Calculated properties

VTiLiO4 (space group Imma) by r²SCAN+U -> calculated electronic band gap 1.07 eV
Cr3K2F9 (space group Cmmm) by r²SCAN+U -> calculated electronic band gap 0.00 eV